First-principles data

- NiAs-type chromium monotelluride (P63/mmc), +2.4% biaxial strain in the (11-20) plane: LDA net magnetic moment μ 1.84 Bohr magnetons per atom; vs lab value: unstrained CrTe (P63/mmc): saturation moment per atom 1.2 μB (extrapolated to 0 K)
- AgAsO2 (C2/m): SevenNet-0 (machine-learned potential) bulk elastic modulus 21 GPa